Simulation summary

BeRb2H4(001) (space group Pnma, #62) was studied in r2SCAN, where its surface energy per unit area equals 0.23 J/m^2.